DFT results

Q: What does r2SCAN+rVV10 give for Bi2WO4(TeO3)2 (C2/c) (at 300 K)?
A: The cutoff frequency for 50% of the phonon heat transport is 36 cm^-1 and the cutoff frequency for 90% of the phonon heat transport is 244 cm^-1.

Q: What does r²SCAN give for LaS2 (Pnma) (at 600 K)?
A: The median mean free path of heat-carrying phonons is 11 nm, the median velocity of the phonons responsible for heat conduction is 2.6 km/s and the median relaxation time τ of the heat carriers is 4.2 ps.